DFT results

r²SCAN gives a neutral O vacancy (3-fold site) in BaAl2Ti2O8 in P-3 (26-atom cell, from the pure elements) a formation energy of 6.4 eV.
PET-MAD-S 1.6 (machine-learned potential) predicts that a neutral vanadium vacancy (Vac_V) in Ca₂VIr₃ in #194 (36-atom simulation cell, with respect to the elemental phases) has a formation energy of 2.7 eV.
HSE06+D3(BJ) gives a neutral selenium vacancy (V_Se) (site 2 of 8) in ZrSn₄S₂Se₈ in #1 (30-atom simulation cell, with respect to the elemental phases) (remark: doubtful: it includes the strain energy of another functional's geometry) a formation energy of 1.4 eV.
GGA-PBEsol gives neutral manganese on the rhodium site (Mn_Rh) (8-fold site) in Mg₂MnRh₃ in #123 (24-atom simulation cell, with respect to the elemental phases) a formation energy of 1.3 eV.
r²SCAN gives a neutral lead vacancy (V_Pb) (next to 6 S) in Pb₄SnS₄Se in #12 (30-atom simulation cell, with respect to the elemental phases) a formation energy of 1.8 eV.
r²SCAN+rVV10 gives neutral manganese on the gold site (Mn_Au) (site 3 of 5) in MnAu₁₂Ag₃ in #123 (32-atom simulation cell, with respect to the elemental phases) (remark: doubtful: it includes the strain energy of another functional's geometry) a formation energy of -0.5 eV.
MACE-MPA-0 (machine-learned potential) gives a neutral tin vacancy (V_Sn) (site 1 of 6) in Sn₃Ge₄ in #8 (in the germanium-rich limit, using a cell of 42 atoms) (remark: doubtful: a label or description may not fit the structure that was computed) a formation energy of 0.2 eV.
GGA-PBEsol gives a neutral magnesium vacancy (V_Mg) (site 4 of 7) in Mg₁₄NiSn in #38 (32-atom simulation cell, with respect to the elemental phases) a formation energy of 0.8 eV.